Q: What does DFT (LDA) give for a neutral Hf interstitial (Hfᵢ) in VHf₃TaS₁₀ (P3m1) (45-atom supercell, elemental reference states) (remark: doubtful: it includes the strain energy of another functional's geometry)?
A: The energy of formation is -1.97 eV.

Q: What does DFT (LDA) give for a neutral Zn monovacancy (VZn) (next to 2 S and 2 Se) in Cd₃Zn₃S₄Se₂ (P4̄m2) (24-atom supercell, elemental reference states) (remark: doubtful: it includes the strain energy of another functional's geometry)?
A: The energy of formation is 3.68 eV.

Q: What does DFT (LDA) give for a neutral As monovacancy (VAs) (site 1 of 2) in Ga₆NP₃As₂ (Pm) (24-atom supercell, elemental reference states) (remark: doubtful: it includes the strain energy of another functional's geometry)?
A: The energy of formation is 2.80 eV.

Task: estimate the DFT-PBEsol result for a neutral O monovacancy (VO) (site 2 of 2) in LaY₃O₆ (R3) (30-atom supercell, elemental reference states).
Answer: energy of formation 6.54 eV